crystal & symmetry & case & method & remark & E$_{vac}$ − E$_F$ [eV] \\
\hline
LaYS2 & R-3m & (11-20) surface, 3.9 Å film & r2SCAN & - & 2.39 \\
intermetallic Pt$_2$Pd(110) surface & I4/mmm & film thickness 3.9 Å & MS-B86bl & - & 5.44 \\
Ca3Sn & P63/m & (0001) surface, 11.0 Å film & vdW-DF3-opt1 & - & 3.19 \\
PtSSe & - & As substituting for Se (site 2 of 3) in a sheet, 1 in 9 & r2SCAN & doubtful & 5.64 \\
SrRuGa & P4/nmm & (101) surface, 15.1 Å film & optB88-vdW & - & 3.88 \\
intermetallic CaPtAl(100) surface & P4/nmm & film thickness 6.3 Å & AM05 & - & 2.87 \\
hafnium titanium germanide Hf$_2$Ti$_3$Ge$_4$ & P2$_1$/c & (010) facet, film thickness 13.7 Å & HSE06 & - & 3.38 \\
RuNbO4 & I41md & (110) surface, 9.6 Å film & r2SCAN & doubtful & 6.30 \\
intermetallic MgScRhPd & - & (110) slab, roughly 11 Å in thickness, outermost Mg sites occupied by Ag & HSE06 & - & 3.98 \\
Mn2Fe & C2/c & (001) surface, 7.8 Å film & r2SCAN & - & 5.02 \\
intermetallic Ti$_5$Ru$_4$Zn(101) surface & P4/mmm & film thickness 9.0 Å & LDA & - & 3.44 \\
gold antimonide Au$_3$Sb$_2$ & - & (0001) slab, slab thickness of about 8 Å & HSE06 & doubtful: the k-mesh, or the interpolation on it, may be too coarse & 4.10 \\
intermetallic BaPt(11$\bar{2}$0) surface & P6$_3$/mmc & film thickness 12.5 Å & r2SCAN & - & 2.50 \\
intermetallic MgScPd$_4$Sn$_2$(11$\bar{2}$0) surface & R$\bar{3}$m & film thickness 6.8 Å & r2SCAN & - & 4.27 \\
RhAsP & P21/c & (001) surface, 8.2 Å film & r2SCAN & - & 5.02 \\
silicon telluride & - & neutral antisite Si on the Te sublattice (SiTe) in a sheet, 30-atom simulation cell & r2SCAN+SOC & - & 4.64 \\